Simulation summary

[HSE06] monoclinic HfO2 (P21/c), Cr on Hf's site, charge +1, spin 1/2, about C1 symmetry, nucleus: Hf with 7 O at 2.05 to 2.28 Å, 3.32 Å from the atom with the most spin (remark: hardly checked against measurements for such a metal; the isotropic part lacks core polarization): isotropic ¹⁷⁷Hf hyperfine coupling a = 12.9 MHz, axial ¹⁷⁷Hf hyperfine coupling b (A∥ = a + 2b) = 0.85 MHz